Calculated properties

Task: estimate the DFT (LDA) result for TaWTe₄ (No. 187).
Answer: density of states within about 0.4 eV of the Fermi level 0.445 states/eV per atom

Task: estimate the PBEsol+D3(BJ) result for SrAl2Si2 (P-3m1).
Answer: density of states within about 0.4 eV of the Fermi level 0.156 states/eV per atom

Q: What does DFT (r2SCAN) give for Co substituting for V in VOCl (Pmmn) (25% Co)?
A: The density of states within about 0.4 eV of the Fermi level is 0.307 states/eV per atom, the spin polarisation near the Fermi level is 99.07 %, the net spin moment of the cell is 8 μB and the largest spin moment on one atom is 2.611 μB.

Task: estimate the DFT (PBEsol) result for In(Si) in WGeSi (No. 107) (20% In doping).
Answer: density of states within about 0.4 eV of the Fermi level 0.273 states/eV per atom

Task: estimate the PBE+D4 result for neutral Fᵢ in silver subfluoride (Ag₂F) (No. 164) (periodic cell with 27 atoms).
Answer: density of states within about 0.4 eV of the Fermi level 0.116 states/eV per atom

Task: estimate the DFT (PBEsol) result for GdCo₃Ni₂ (No. 191).
Answer: density of states within about 0.4 eV of the Fermi level 1.311 states/eV per atom, spin polarisation near the Fermi level -54.76 %, largest spin moment on one atom 6.672 μB and energy of mixing from GdCo5 and GdNi5 in the P6/mmm structure 6.832 meV/atom

Task: estimate the optB86b-vdW result for neutral Au(Th) in ThAu₂Al₂ (No. 129) (periodic cell with 30 atoms).
Answer: density of states within about 0.4 eV of the Fermi level 0.446 states/eV per atom

Q: What does DFT (PBEsol) give for HfZrTi₂Si₈ (No. 8)?
A: The density of states within about 0.4 eV of the Fermi level is 0.271 states/eV per atom and the energy of mixing from ZrTiSi4 and HfTiSi4 in the Amm2 structure is 0.120 meV/atom.

Q: What does DFT (PBEsol) give for neutral V(Cu) in PtNiCuAl₃ (No. 139) (periodic cell with 24 atoms)?
A: The density of states within about 0.4 eV of the Fermi level is 0.303 states/eV per atom.

Task: estimate the TPSS result for HfZrVRe3 (P63mc).
Answer: density of states within about 0.4 eV of the Fermi level 0.775 states/eV per atom

Task: estimate the DFT (PBE) result for hafnium(IV) carbide (HfC) (No. 194).
Answer: density of states within about 0.4 eV of the Fermi level 0.098 states/eV per atom

Q: What does DFT (PBE) give for neutral Mn(Pd) in B2 MnPd (periodic cell with 32 atoms)?
A: The density of states within about 0.4 eV of the Fermi level is 0.662 states/eV per atom, the spin polarisation near the Fermi level is -6.69 %, the net spin moment of the cell is 3.272 μB and the largest spin moment on one atom is 3.907 μB.

Q: What does r2SCAN+rVV10 give for As(P) in indium triphosphide (InP₃) (No. 166) (16.7% As doping) (remark: doubtful)?
A: The density of states within about 0.4 eV of the Fermi level is 0.115 states/eV per atom.

Task: estimate the LAK result for SiGe (No. 45).
Answer: density of states within about 0.4 eV of the Fermi level 0.078 states/eV per atom

Q: What does DFT (LDA) give for HfTaNbC₃ (No. 107)?
A: The density of states within about 0.4 eV of the Fermi level is 0.321 states/eV per atom.

Task: estimate the DFT (PBE) result for neutral V(Zr) (next to 4 C and 2 N) in Zr₃CN₂ (No. 139) (periodic cell with 30 atoms).
Answer: density of states within about 0.4 eV of the Fermi level 0.267 states/eV per atom